Compound, Space group, System, Theory, Remark, Result
"one Au atom on free-standing pristine monolayer 1H-MoS2, at 2% biaxial tension", -, -, HSE06+rVV10 on r2SCAN+rVV10 geometries, not checked against measurements, barrier to pass through the sheet from where it lands 3.91 eV
amorphous In-Ga-Zn oxide (In:Ga:Zn = 2:1:3), -, "O atom (bonded to 1 In, 1 Ga and 2 Zn; to 1 In, 1 Ga and 1 Zn without the defect; 3.13 Å from the defect) at interstitial H (charge -1; as H on metal; nearest metals In at 1.8 Å, In at 2.5 Å, In at 2.9 Å, In at 3.2 Å and Zn at 3.3 Å)", r2SCAN, such values missed their lab check; a learned potential made the glass; usually not the lowest form at this charge, quadrupole coupling C_Q of ¹⁷O -2.09 MHz; field-gradient asymmetry η 0.32
Ni at the fcc Cu Σ5 (310)[001] symmetric tilt GB, -, "replacing copper 2.7 Å from the grain-boundary plane, one solute atom for every 0.81 nm²", r2SCAN, this method missed its lab check, segregation energy from a substitutional site in bulk Cu (negative if bound) 0.06 eV
4H-carborundum, -, "carbon-site vacancy adjacent to an aluminum dopant on a silicon site, 4H polytype, charge 0, spin 1/2, on the hexagonal site of C and the quasi-cubic site of Si, about Cs symmetry, nucleus: Al with 3 C at 1.96 to 1.97 Å, part of the defect, 3.11 Å from the atom with the most spin", DD-PBE0 on HSE06 geometries, the isotropic part lacks core polarization, isotropic ²⁷Al hyperfine coupling a -12.4 MHz; axial ²⁷Al hyperfine coupling b (A∥ = a + 2b) -1.07 MHz
AlH(EtCp) adsorbed on Al-terminated RuAl(100), -, -, rev-vdW-DF2, this method missed its lab check, "formation energy (against Al(s), CH4(g) and H2(g)) 6.05 eV"
"Mn at the Rh(111)‖3C-SiC(111) coincidence interface, SiC being Si-terminated", -, "solute at its lowest-energy site, one per 0.75 nm², with SiC strained 0.7% and 0.7% to fit a 4:3 surface-cell match at 30° rotation", r2SCAN, "an idealized interface, with no sites tried inside the SiC", shortest Mn-Rh distance from the solute 2.64 Å; shortest Mn-C distance from the solute 2.68 Å; shortest Mn-Si distance from the solute 2.83 Å; Bader charge of the Mn solute 0.91 e; Hirshfeld magnetic moment of the Mn solute 3.80 μB; Voronoi volume of the Mn solute 14.1 Å³
vacant O site near the interface of SiO2 on Si3N4, -, "0.2 Å deep in the a-Si3N4 layer measured from interface 1, bonded to 2 Si", r2SCAN, one site in one model; one charge is only metastable; the glass itself may hold the carrier; the defect moves or rebonds away from this site; not converged with the cell's size; the same calculation in HSE06 missed its lab check, transition level above valence band of amorphous Si3N4 (+2/+1) -0.29 eV; transition level above valence band of amorphous Si3N4 (+2/0) -0.80 eV
MoP, P-6m2, "free-standing 1.43 nm thick (0001) film, 9 atomic layers, both faces Mo-terminated", RPBE on rescaled r2SCAN geometries, not checked against measurements, "excess energy over the bulk crystal (0 K, surplus atoms referred to Mo metal) 0.372 eV/atom; excess energy per nominal surface area (0 K, surplus atoms referred to Mo metal) 2.92 J/m²"
reactant complex of the gas-phase reaction Ru(tmm)(CO)2 + Si(OH)(NH2)3 → RuH(OSi(NH2)3)(tmm)(CO)2, -, singlet; second reactant: a molecular model of a silanol on nitride; surface modeled: silicon nitride; tmm: trimethylenemethane, PW6B95-D3(BJ)//ωB97X-D3(BJ), not checked against measurements, enthalpy at 298 K relative to the separated reactants -121.8 kJ/mol
"single Mo adatom at a close-packed step on Mo(110) with 50% Sb in the edge row, at every other site", -, -, transition-state theory on r2SCAN+rVV10, "this method missed its lab check on barriers; the adatom is metastable, as it's lower once it enters or rearranges the surface; the slab's magnetism may be an artefact; the added element's arrangement is assumed", rate per path of descending the step by a hop (25 °C) 1.3e-37 s⁻¹; rate per path of descending the step by a hop (100 °C) 1.2e-27 s⁻¹; rate per path of descending the step by a hop (250 °C) 2.5e-16 s⁻¹; rate per path of descending the step by a hop (400 °C) 4.7e-10 s⁻¹
gaseous B(SMe)3, -, name: tris(methanethiolato)borane, r2SCAN-D4//ωB97X-D3(BJ), not checked against measurements; the ion is at best metastable, adiabatic electron affinity -0.17 eV; anion vertical detachment energy 0.94 eV
the gas-phase addition MoO2Cl2 + H2O → MoO(OH)2Cl2, -, -, transition-state theory with Eckart tunneling on CCSD(T)//ωB97X-D3(BJ), "not checked against measurements; may be far slower at low pressure; its basis overbinds saddles with such heavy atoms, so the barrier is probably too low", "log10 of the rate constant in cm³ molecule⁻¹ s⁻¹ (100 °C, high-pressure limit) -25.4; log10 of the rate constant in cm³ molecule⁻¹ s⁻¹ (200 °C, high-pressure limit) -23.1; log10 of the rate constant in cm³ molecule⁻¹ s⁻¹ (300 °C, high-pressure limit) -21.4; log10 of the rate constant in cm³ molecule⁻¹ s⁻¹ (400 °C, high-pressure limit) -20.3"
N2H4* → NH2NH* + H* on W(110), -, -, optB88-vdW//rev-vdW-DF2, not checked against measurements, reaction energy (each species adsorbed separately) -1.30 eV
non-crystalline In-Zn oxide of metal composition In:Zn = 1:5, -, "Zn atom (bonded to 4 O at 1.93 to 2.05 Å) (the 2nd highest in coupling of 3 such), undefected host, quenched structure no. 2", LAK on r2SCAN geometries, such values missed their lab check; a learned potential made the glass, quadrupole coupling C_Q of ⁶⁷Zn 19.9 MHz
gaseous SnCl3(OiPr), -, name: trichloro(isopropoxo)tin, ωB97M-V without VV10//ωB97X-D3(BJ), -, dipole moment 2.19 D
gas-phase dissociative electron attachment e⁻ + SiMe2(OH)2 → SiMe(OH)2 + CH3⁻, -, -, r2SCAN-D4//ωB97X-D3(BJ), not checked against measurements, thermochemical threshold energy at 0 K 3.85 eV
the aqueous cleavage of the Ga-P bond of Ga(OH)2(H2O)-PH2 (a cluster model of GaP) by water (helped by NH3), -, "3 further explicit waters, etchant at 1 mol/L, hydrolysis", ωB97M-V/SMD//B3LYP-D4, "this method missed its lab check; the metal has fewer neighbors than in many solids, so may react far more easily than its film; the metal may hold too few waters; ωB97M-V's barriers on metals are below measured ones", "Gibbs energy barrier at 25 °C (largest rise from the reactants or any minimum reached first) 79.5 kJ/mol; log10 of the Eyring rate per bond in s⁻¹ (25 °C, 1 mol/L of etchant) -1.1"
interstitial H in amorphous Ga-Zn oxide (Ga:Zn = 5:1), -, "174-atom sample no. 1, Fermi level at the conduction band minimum, against ½H2", HSE06 (relaxed in HSE06), a learned potential made the glass; not checked against measurements; includes a lasting rearrangement of the glass, "formation energy at the most stable site (charge -1, as a hydroxyl beside two trapped electrons) 0.14 eV"
NbOCl → NbCl + O (gas phase), -, -, PBE0-D3(BJ)//ωB97X-D3(BJ), not checked against measurements, bond dissociation energy at 0 K 7.28 eV
ZnInGaO4 (IGZO), "R3m, #160", rhenium dopant on a gallium site, HSE06, -, "distance from the Re atom to its nearest neighbour, O (charge +1) 1.90 Å; displacement of the Re atom from the lattice site (charge +1) 0.16 Å; distance from the Re atom to its nearest neighbour, O (charge 0) 1.99 Å; displacement of the Re atom from the lattice site (charge 0) 0.26 Å"
MgO (magnesia), -, "carbon dopant on a magnesium site, charge state +2, off-center C, free-carrier scattering neglected, defect concentration 1×10²⁰ cm⁻³", HSE06 (partly with r2SCAN force constants) + T-matrix and Boltzmann transport, the same calculation in r2SCAN missed its lab check on dopants that give free carriers; the defect's scattering is probably a little low, mean phonon-defect scattering rate (2 THz) 4.3 ns⁻¹; mean phonon-defect scattering rate (3 THz) 18 ns⁻¹; mean phonon-defect scattering rate (4 THz) 45 ns⁻¹; mean phonon-defect scattering rate (6 THz) 230 ns⁻¹; mean phonon-defect scattering rate (8 THz) 260 ns⁻¹; mean phonon-defect scattering rate (12 THz) 280 ns⁻¹
clean Ru(0001) surface, -, "tricarbonyl(1,3-cyclohexadiene)ruthenium adsorbed on a full inhibitor layer of ethanol (bound by EtOH → C2H5O* + ½ H2; 5.7 per nm²), less one molecule per cell,, 1.57 nm² periodic slab model", transition-state theory on rev-vdW-DF2//r2SCAN+rVV10, not checked against measurements; it binds more strongly between the inhibitors; with estimated vibrations, log10 of the rate constant of molecular desorption in s⁻¹ (150 °C) 12.2
AlAs (aluminium arsenide), -, iron dopant on an aluminum site, HSE06, this method missed its lab check on levels, zero phonon line (electron capture at charge 0) 1.25 eV; relaxation energy (electron capture at charge 0) 0.13 eV; mean phonon energy (electron capture at charge 0) 44 meV; lower bound on the Huang Rhys factor (electron capture at charge 0) 2.9; classical barrier to nonradiative capture (electron capture at charge 0) 2.47 eV; emission peak if radiative (electron capture at charge 0) 1.12 eV
wurtzite GaN, P63mc, "As on Ga's site, neutral, 1e20 defects/cm³, averaged over directions", r2SCAN + T-matrix and Boltzmann transport, this method missed its lab check, reduction of the lattice thermal conductivity at 300 K 52 %; added thermal resistivity at 300 K 4.5 m K/kW
"a-SiOₓ (x = 1.75, Si40O70 model)", -, "one Ar atom, most favorable site in one cell, center to nearest glass atom 3.2 Å before insertion, shortest contact after insertion 3.25 Å for Ar–O", PBE0-D3(BJ) on r2SCAN+rVV10 geometries, not checked against measurements; the glass is a bond-switching model, "solution energy (from the free gas, negative if bound) -0.24 eV"
acid hydrolysis of the B-O bond in BF2-OSi(OH)3 (a borosilicate glass cluster model) with H3O⁺ in aqueous solution, -, "3 added explicit waters, c(etchant) = 1 mol/L, along the associative path", ωB97M-V/SMD//B3LYP-D4, "this method missed its lab check; the change with temperature is unreliable; rough, as its top isn't a saddle; a lower path may exist; probably too high, as the hydronium must stay beside the bond", "Gibbs energy barrier at 80 °C (largest rise from the reactants or any minimum reached first) 56.4 kJ/mol; log10 of the Eyring rate per bond in s⁻¹ (80 °C, 1 mol/L of etchant) 4.5; Gibbs energy barrier at 160 °C (largest rise from the reactants or any minimum reached first) 72.1 kJ/mol; log10 of the Eyring rate per bond in s⁻¹ (160 °C, 1 mol/L of etchant) 4.3"
otherwise H-covered AlN(0001)-2×2 with N adatoms, -, "reaction NH2* + H* → NH3(g) (recombinative desorption) at an adatom and the nearest rest atom (N-H and Al-NH2), computational cell spanning 1.00 nm^2", rev-vdW-DF2//r2SCAN+rVV10, r2SCAN+rVV10 missed its lab check on barriers, "activation barrier 1.95 eV; reverse barrier (from the adsorbed products) 0.16 eV; overall barrier (largest rise from any state to a later one, desorption included) 3.52 eV"
the gas-phase dissociative electron attachment e⁻ + MgMe2 → MgMe⁻ + CH3, -, -, PBE0-D3(BJ)//ωB97X-D3(BJ), not checked against measurements, thermochemical threshold energy at 0 K 1.75 eV
isolated W adatom on Ir(111) under 3% biaxial compressive strain, -, -, transition-state theory on PBEsol with r2SCAN+rVV10's prefactor, not checked against measurements, rate per path of hopping in the easiest direction (25 °C) 460 s⁻¹; rate per path of hopping in the easiest direction (100 °C) 43000 s⁻¹; rate per path of hopping in the easiest direction (250 °C) 7.7e+06 s⁻¹; rate per path of hopping in the easiest direction (400 °C) 1.4e+08 s⁻¹
aqueous hydrolysis step [Si(C6H4O2)2(OH)]⁻ + H2O → [Si(C6H4O2)2(OH)2]²⁻ + H⁺, -, "ligand, in any protonation state: catecholate", ωB97M-V/SMD//B3LYP-D4 with 12 explicit outer waters, this method missed its lab check; the method's mean absolute error on like measurements is 1.6 log units, pKa at 25 °C 6.3; standard Gibbs energy of reaction at 25 °C 35.9 kJ/mol
pristine (100) surface of TiN, -, "reaction [C5H9O2]* + MoO2Cl2 → Cl* + [C5H9O2]MoO2Cl* at a full inhibitor layer of pivalic acid (bound by tBuCOOH → C5H9O2* + ½ H2; 3.9 per nm²), 1.78 nm² periodic slab model", optB88-vdW//r2SCAN+rVV10, "not checked against measurements; from a constrained structure, not a true saddle; its electronic state is in doubt; the reference layer relaxed to a lower form", transition-state energy (relative to the separated reactants) 2.81 eV
"dehydrated surface of amorphous SiO2 bearing strained, exposed Si centers and 1.4 free OH groups per square nanometer", -, "tetrakis(dimethylamido)hafnium adsorbed on a full inhibitor layer of butanethiol (bound by BuSH → C4H9S* + H*; 0.7 per nm²), 1.45 nm² periodic slab model", r2SCAN+rVV10, not checked against measurements; one patch of a glass that a learned potential made; the slab has a lower form, molecular adsorption energy (negative if bound) -2.15 eV